Simulation summary

A Ga atom (bonded to 5 O; 3.56 Å from the defect) at interstitial H (charge +1; as a hydroxyl; nearest metals Ga at 2.3 Å, Ga at 2.6 Å, Ga at 2.7 Å, Ga at 2.7 Å and Ga at 2.9 Å) in a-Ga2O3 was studied in HSE06 on r2SCAN geometries (remark: such values missed their lab check; a learned potential made the glass), where its nuclear quadrupole coupling constant C_Q of ⁷¹Ga equals 12.7 MHz.
Migration of the zirconium interstitial in N6Ta5 (P63/mcm, #193) was studied in optB86b-vdW on r2SCAN geometries (remark: not checked against measurements; a lower path may be missing; may be a little too low, as the path may rely on the cell's periodic images), where its migration energy along [001] equals 6.60 eV, its upper bound on the 3D migration barrier equals 7.09 eV, its solution energy at the highest saddle point, relative to bulk Zr equals 6.30 eV and its activation energy for migration as a true interstitial, with no stop on a host atom's site equals 15.31 eV.
Ruddlesden-Popper-type Sr5Ti4O13 in which Ti is partly replaced by Al and Nb (1 and 1, respectively, per 2 formula units) (lowest arrangement found, stress-free, space group C2, the ideal Ruddlesden-Popper cell's axes a ≤ b) was studied in DFT (PBEsol) (remark: the same calculation in PBEsol on the r2SCAN+rVV10 structure missed its lab check), where its ε_∞,aa equals 5.50, its optical dielectric constant along the b axis equals 5.50 and its high-frequency dielectric constant along c equals 5.27.
Within DFT (PBEsol), rock salt-type AlN:Sr,Hf (8.33% Sr, 8.33% Hf, relative to all cations) (stress-free, one quasi-random Al40Sr4Hf4N48 cell) (remark: not checked against measurements) is found to have a cell parameter a of 4.232 Å.
An ordered monolayer of the carboxylic acid C13H26O2 (R-COOH → RCOO* + H*, R = dodecyl, H* on a surface anion) on bare tetragonal SrTiO3(001), SrO-ended (3.3 molecules per nm², 1 per cell) was studied in BEEF-vdW on rev-vdW-DF2 geometries (remark: this kind of calculation missed its lab check; such changes were mostly too negative), where its ΔWF upon coating (vacuum-level offset, band bending not included) equals 1.60 eV.
An O atom (bonded to 1 Ga and 2 Zn; 2.87 Å from the defect) at interstitial H (charge -1; as H on metal; nearest metals Zn at 1.7 Å, Ga at 1.8 Å, Ga at 2.7 Å, Zn at 2.8 Å and Zn at 3.0 Å) in amorphous Ga-Zn mixed oxide with a molar Ga-to-Zn ratio of 1:2 was studied in HSE06 on r2SCAN geometries (remark: such values missed their lab check; a learned potential made the glass; usually not the lowest form at this charge; includes a lasting rearrangement of the glass), where its ¹⁷O quadrupolar coupling constant C_Q equals 4.36 MHz.
Within one-shot HSE06 on r2SCAN+rVV10 orbitals and geometries, a t-ZrO2 (101) slab in vacuum (P42/nmc, 6 cation layers) (indexed on a 3.6 × 3.6 × 5.2 Å cell, with 2 H2O taken up on each face, doped with 1 Si for Zr per 45 Å² cell, dopants in the second cation layer) (remark: not checked against measurements) is found to have a Si dopant formation energy with α-cristobalite as the source and m-ZrO2 as the sink of 0.747 eV per Si.
The complex formed by a tin substitutional on indium and a beryllium substitutional on indium in InP (charge 0, atom: P with 1 Be at 2.30 Å, 1 Sn at 2.54 Å and 2 In at 2.60 Å, 2.3 Å from the defect) was studied in r2SCAN ΔSCF (remark: such values missed their lab check, which had only other elements; one k-point can split like atoms by about 0.3 eV), where its change in phosphorus 2p binding energy from its perfect-crystal value equals 0.26 eV, its P 2p initial-state CLS vs. defect-free bulk equals 0.26 eV and its final-state contribution to the P 2p core-level shift relative to the perfect crystal equals 0.00 eV.